DFT results

* Ta4TeSe7 (P3m1): r2SCAN (remark: doubtful: it includes the strain energy of another functional's geometry) alloy formation enthalpy from the P-3m1 parent compounds TaSe2 and TaTe2 6.018 meV per atom
* Ta4Te5Se3 (Cm): rVV10 (remark: doubtful: the cell and its end members may not have kept one structure) alloy formation enthalpy from the P-3m1 parent compounds TaSe2 and TaTe2 7.647 meV per atom